DFT results

| compound | space group | system | functional | result |
|---|---|---|---|---|
| SiTe | Cmc21 | light: sun, lifetime: 1, gap: HSE06, bands: semilocal | a photovoltaic cell's simulation (drift-diffusion, with HSE06's gap and AMSET on r²SCAN's bands) | solar-to-electric conversion efficiency 5.5 %; open-circuit voltage (VOC) in sunlight 0.29 V; short-circuit current per unit incident power under solar illumination 317 mA/W; fill factor under solar illumination 60 % |
| In2BiP | I-42d | (110) surface | DFT (r2SCAN) | VBM depth below vacuum 4.78 eV |
| L10-ordered MnGa | - | - | DFT (r2SCAN) | ρ_calc 7.33 g/cm³; cohesive energy 3.27 eV atom⁻¹; density of states at the Fermi energy 0.331 per eV per atom |
| Si3As4 | I-42m | - | DFT (r2SCAN) | shear modulus μ 44 GPa; Young's modulus E 106 GPa |
| Ni5GaP | P4/mmm | - | DFT (r2SCAN) | V/N 11.2 Å3/atom |
| orthorhombic YNiO3 perovskite (11-2) surface | - | - | DFT (r2SCAN) | VBM depth below vacuum 5.98 eV |
| Ca2Ni3P4 | P-4m2 | - | DFT (r2SCAN) | compression modulus 117 GPa |
| ReN2 | P21/c | - | DFT (r2SCAN) | compression modulus 410 GPa |